DFT results

sodium selenate (space group Fddd, orthorhombic) by PBE => calculated band gap 3.33 eV
Ga2Ge2O7 (space group C2/c, monoclinic), (001) face, 13.9 Å film by PW91 => electron affinity 4.72 eV